DFT results

Formula, Space group, Method, Result
Ce5Cm3N8, "R-3m, no. 166", r²SCAN, "sizes of spin moments (with spin-orbit coupling, Ce) 0.53 μB; sizes of spin moments (with spin-orbit coupling, Cm) 6.33 μB"
Mg14HfNb, Amm2, r²SCAN, "sizes of spin moments (with spin-orbit coupling, Hf) 0.20 μB; sizes of spin moments (with spin-orbit coupling, Nb) 1.18 μB"
double perovskite Ca2CoWO6, -, r2SCAN+U, "sizes of spin moments (with spin-orbit coupling, Co) 2.61 μB"
YbMn2As2, "P-3m1, no. 164", r²SCAN, "sizes of spin moments (with spin-orbit coupling, Mn) 3.97 μB"
BiFeO4, Cmmm, r2SCAN+U, "sizes of spin moments (with spin-orbit coupling, Fe) 4.00 μB"
Li2CaNpCl8, "P-1, no. 2", r2SCAN+rVV10, "sizes of spin moments (with spin-orbit coupling, Np) 2.71 μB; net spin moment (with spin-orbit coupling) 2.87 μB per formula unit"
TlBaUS4, I4mm, r2SCAN+rVV10, "sizes of spin moments (with spin-orbit coupling, U) 1.05 μB"
SnMo(PO4)2, "C2/m, no. 12", r2SCAN+U, "sizes of spin moments (with spin-orbit coupling, Mo) 1.09 μB"
NaAc2PtO6, "P21/c, no. 14", r²SCAN, "sizes of spin moments (with spin-orbit coupling, Pt) 0.23 μB; net spin moment (with spin-orbit coupling) 0.70 μB per formula unit"
MnPt5Cu4, Pmma, r²SCAN, "sizes of spin moments (with spin-orbit coupling, Mn) 3.96 μB"
K4CdNp3O12, Im-3m, r2SCAN+U, "sizes of spin moments (with spin-orbit coupling, Np) 0.92 μB"
Fe2Pt2O7, "Fd-3m, no. 227", r2SCAN+U, "sizes of spin moments (with spin-orbit coupling, Fe) 4.05 μB"